{"compound": "La2ZnSi", "space_group": "P21/m", "system": "(010) surface, 10.3 Å film", "method": "DFT (r2SCAN)", "mean NN distance [angstrom]": 2.819, "z_max − z_min of the slab's atomic positions [angstrom]": 8.380, "separation of the closest pair of atoms [angstrom]": 2.495}
{"compound": "Rh2Co5", "space_group": "R-3m", "system": "(11-20) surface, 5.1 Å film", "method": "DFT (PBEsol)", "mean NN distance [angstrom]": 2.378, "z_max − z_min of the slab's atomic positions [angstrom]": 3.923, "separation of the closest pair of atoms [angstrom]": 2.307}
{"compound": "Ba2MgF6", "space_group": "I4/mmm", "system": "(100) surface, 4.0 Å film", "method": "hybrid DFT (HSE06)", "mean NN distance [angstrom]": 2.211, "z_max − z_min of the slab's atomic positions [angstrom]": 4.191, "separation of the closest pair of atoms [angstrom]": 1.904}
{"compound": "Fe8Al2Si", "space_group": "C2/m", "system": "(100) surface, 5.0 Å film", "method": "DFT (PBEsol)", "mean NN distance [angstrom]": 2.382, "z_max − z_min of the slab's atomic positions [angstrom]": 4.601, "separation of the closest pair of atoms [angstrom]": 2.369}
{"compound": "Ru2CoAl3", "space_group": "P-3m1", "system": "(10-10) surface, 10.8 Å film", "method": "DFT (r2SCAN)", "mean NN distance [angstrom]": 2.494, "z_max − z_min of the slab's atomic positions [angstrom]": 9.512, "separation of the closest pair of atoms [angstrom]": 2.450}
{"compound": "BaLa2Zn3", "space_group": "P4/mmm", "system": "(110) surface, 10.7 Å film", "method": "DFT (r2SCAN)", "mean NN distance [angstrom]": 3.153, "z_max − z_min of the slab's atomic positions [angstrom]": 8.963, "separation of the closest pair of atoms [angstrom]": 2.975}
{"compound": "NaCaClBr2", "space_group": "Cmcm", "system": "(100) surface, 6.2 Å film", "method": "DFT (r2SCAN)", "mean NN distance [angstrom]": 2.775, "z_max − z_min of the slab's atomic positions [angstrom]": 5.952, "separation of the closest pair of atoms [angstrom]": 2.678}
{"compound": "Ta4WC5", "system": "(100) film, about 14 Å thick ({211} on the underlying cubic axes), with Hf for the outermost Ta", "method": "DFT (PBEsol)", "mean NN distance [angstrom]": 2.137, "thickness d from the bottommost to the topmost atom [angstrom]": 12.43, "separation between a replacement atom and the closest atom in the rest of the thin film [angstrom]": 2.137}
{"compound": "rock-salt SnTe", "space_group": "Fm-3m", "system": "(11-20) surface, 4.4 Å film", "method": "DFT (PBEsol)", "mean NN distance [angstrom]": 2.934, "z_max − z_min of the slab's atomic positions [angstrom]": 2.203, "separation of the closest pair of atoms [angstrom]": 2.934}
{"compound": "Ag2CuSbTe4", "space_group": "I-42m", "system": "(100) surface, 9.3 Å film", "method": "DFT (r2SCAN)", "mean NN distance [angstrom]": 2.670, "z_max − z_min of the slab's atomic positions [angstrom]": 9.405, "separation of the closest pair of atoms [angstrom]": 2.603}
{"compound": "BaAgSi", "space_group": "P63/mmc", "system": "(11-20) surface, 10.9 Å film", "method": "DFT (r2SCAN)", "mean NN distance [angstrom]": 2.792, "z_max − z_min of the slab's atomic positions [angstrom]": 8.912, "separation of the closest pair of atoms [angstrom]": 2.463}
{"compound": "Rh3Pt7", "space_group": "C2/m", "system": "(100) surface, 20.6 Å film", "method": "DFT (r2SCAN)", "mean NN distance [angstrom]": 2.698, "z_max − z_min of the slab's atomic positions [angstrom]": 19.03, "separation of the closest pair of atoms [angstrom]": 2.633}
{"compound": "Ti3Te4", "space_group": "C2/m", "system": "(110) surface, 7.1 Å film", "method": "DFT (r2SCAN)", "mean NN distance [angstrom]": 2.657, "z_max − z_min of the slab's atomic positions [angstrom]": 6.736, "separation of the closest pair of atoms [angstrom]": 2.592}
{"compound": "Hf5ZrCo4", "space_group": "P4/mmm", "system": "(110) surface, 6.7 Å film", "method": "DFT (r2SCAN)", "mean NN distance [angstrom]": 2.681, "z_max − z_min of the slab's atomic positions [angstrom]": 4.558, "separation of the closest pair of atoms [angstrom]": 2.554}
{"compound": "Co4Al5Si", "space_group": "C2/m", "system": "(010) surface, 7.9 Å film", "method": "DFT (r2SCAN)", "mean NN distance [angstrom]": 2.347, "z_max − z_min of the slab's atomic positions [angstrom]": 6.069, "separation of the closest pair of atoms [angstrom]": 2.240}
{"compound": "HfNbMn2", "space_group": "Fm-3m", "system": "(110) surface, 8.7 Å film", "method": "DFT (PBEsol)", "mean NN distance [angstrom]": 2.566, "z_max − z_min of the slab's atomic positions [angstrom]": 6.845, "separation of the closest pair of atoms [angstrom]": 2.527}
{"compound": "MgRuGa", "system": "(100)-cut slab, about 10 Å thick (on the ordered crystal's own axes), with In for the outermost Ga", "method": "DFT (PBEsol)", "mean NN distance [angstrom]": 2.596, "thickness d from the bottommost to the topmost atom [angstrom]": 9.465, "separation between a replacement atom and the closest atom in the rest of the thin film [angstrom]": 2.664}
{"compound": "ScVFe2", "space_group": "P4/mmm", "system": "(110) surface, 8.2 Å film", "method": "DFT (r2SCAN)", "mean NN distance [angstrom]": 2.406, "z_max − z_min of the slab's atomic positions [angstrom]": 6.961, "separation of the closest pair of atoms [angstrom]": 2.281}
{"compound": "GaCl3", "system": "sheet", "method": "hybrid DFT (HSE06)", "mean NN distance [angstrom]": 2.373, "thickness d from the bottommost to the topmost atom [angstrom]": 2.707, "cell length a [angstrom]": 6.091, "avg. distance from Ga to its 6 NNs [angstrom]": 2.373}
{"compound": "Sc3Ta2NbC6", "system": "(010) film, about 14 Å thick ({11-20} on the underlying hexagonal axes), with Zr for the outermost Sc", "method": "DFT (PBEsol)", "mean NN distance [angstrom]": 2.175, "thickness d from the bottommost to the topmost atom [angstrom]": 12.68, "separation between a replacement atom and the closest atom in the rest of the thin film [angstrom]": 2.208}
{"compound": "InSbO3", "space_group": "R3m", "system": "(11-20) surface, 11.9 Å film", "method": "DFT (PBEsol)", "mean NN distance [angstrom]": 2.022, "z_max − z_min of the slab's atomic positions [angstrom]": 11.05, "separation of the closest pair of atoms [angstrom]": 1.946}
{"compound": "CuZnAs", "space_group": "P-3m1", "system": "(0001) surface, 21.6 Å film", "method": "DFT (r2SCAN)", "mean NN distance [angstrom]": 2.446, "z_max − z_min of the slab's atomic positions [angstrom]": 19.19, "separation of the closest pair of atoms [angstrom]": 2.390}
{"compound": "RuBiSb", "space_group": "P21/c", "system": "(010) surface, 13.6 Å film", "method": "DFT (r2SCAN)", "mean NN distance [angstrom]": 2.637, "z_max − z_min of the slab's atomic positions [angstrom]": 12.39, "separation of the closest pair of atoms [angstrom]": 2.512}
{"compound": "Co3Zn", "space_group": "R-3m", "system": "(10-10) surface, 5.1 Å film", "method": "DFT (PBEsol)", "mean NN distance [angstrom]": 2.388, "z_max − z_min of the slab's atomic positions [angstrom]": 4.577, "separation of the closest pair of atoms [angstrom]": 2.313}